Formula	System	Functional	Remark	Result
Si(111), with one Cl on each top Si atom	etch step H(g) → H (on its neighbour Si), with none of the surface's bonds parted (the first reaction of H• near the Si-Si back bond of (*Si)3SiCl), 1.15 nm² cell	transition-state theory on HSE06-D3(BJ)//r2SCAN+rVV10	this method missed its lab check on barriers; another bond may react more easily; semilocal DFT tends to lower or remove radicals' barriers; the saddle may be that of another motion	log10 of the rate of passing over the activation barrier in s⁻¹ per available site, gas reactant at 1 Torr, 25 °C 0.7; log10 of the rate of passing over the activation barrier in s⁻¹ per available site, gas reactant at 1 Torr, 250 °C 2.6; log10 of the rate of passing over the activation barrier in s⁻¹ per available site, gas reactant at 1 Torr, 600 °C 3.6
a-SiO2 with 4.1 surface OH sites per nm²	etch step (*O)2SiCl2 + HF(g) → (*O)SiCl2F + *OH (HF breaking the Si-O back bond; once the site has reacted with 1 HCl), fourfold-coordinated Si, initially 1.60/1.61 Å from its O neighbors and 2.02/2.04 Å from its Cl neighbors, 1.61 Å bond dissociates, 1.45 nm² simulation cell	transition-state theory on rev-vdW-DF2//r2SCAN+rVV10	r2SCAN+rVV10 missed its lab check on barriers; one patch of a glass that a learned potential made; one site of one small amorphous model; the surface is metastable, as it has a lower form	log₁₀[r(1 Torr, 250 °C)/s⁻¹] for reaction from the gas phase (r per free site) -4.3; log₁₀[r(1 Torr, 600 °C)/s⁻¹] for reaction from the gas phase (r per free site) -1.6; log base 10 of the per-second reaction rate constant of the adsorbed species at 25 °C -9.2; log base 10 of the per-second reaction rate constant of the adsorbed species at 250 °C -0.1; log base 10 of the per-second reaction rate constant of the adsorbed species at 600 °C 4.8